Computed values

transition-state theory on HSE06-D3(BJ)//r2SCAN+rVV10 predicts that the reaction Hf-O-H* + HfCl4 → Hf-O-HfCl3* + HCl (next cycle's ligand exchange; following O-H* + HfCl4 → O-HfCl3* + HCl and then O-HfCl3* + H2O → O-HfCl2(OH)* + HCl and then O-HfCl2(OH)* + H2O → O-HfCl(OH)2* + HCl and then O-HfCl(OH)2* + H2O → O-Hf(OH)3* + HCl; the grafted Hf is bonded to one O and one OH of the surface) on α-cristobalite SiO2(101) with 4.9 single silanols per nm² (1.63 nm² cell) (remark: r2SCAN+rVV10 missed its lab check on barriers; a lower path may exist) has a log10 of the surface reaction rate constant in s⁻¹, starting from the adsorbed state, at 100 °C of -3.2, a log10 of the surface reaction rate constant in s⁻¹, starting from the adsorbed state, at 200 °C of 0.2, a log10 of the surface reaction rate constant in s⁻¹, starting from the adsorbed state, at 300 °C of 2.5 and a log10 of the surface reaction rate constant in s⁻¹, starting from the adsorbed state, at 400 °C of 4.1. transition-state theory on HSE06-D3(BJ)//r2SCAN+rVV10 with a ωB97M-V cluster correction gives the etch step (*N)2(*NH)SnF + HF(g) + H2O(g) → (*N)2SnF2···*NH2 + H2O(g) (HF adding across the Sn-N back bond (to *NH), with H2O as the proton's relay; Sn in place of the reacting Si atom) on NH2/NH-terminated β-Si3N4(0001) (6.0 NH2/nm², 6.0 NH/nm²) (1.50 nm² surface cell) (remark: r2SCAN+rVV10 missed its lab check on barriers; a lower path may exist) a log10 k (k in s⁻¹, reaction from the adsorbed state, 25 °C) of -5.7, a log10 k (k in s⁻¹, reaction from the adsorbed state, 250 °C) of 1.7 and a log10 k (k in s⁻¹, reaction from the adsorbed state, 600 °C) of 5.6.